[HSE06@PBE] alpha-quartz silicon(IV) oxide (P3221), (0001) face, 7.3 Å thick: electron affinity = 4.17 eV; vs experiment: SiO2 (amorphous): electron affinity = 0.9 eV (300 K, approximate)
[DFT-PBEsol] RhAl3 (Pm-3m), Mn_Rh, substituted fraction x = 1/8: a-axis lattice constant = 3.839 Å, mean dopant-site bond length (CN = 12) = 2.693 Å, volumetric strain based on volume per atom = -0.268 %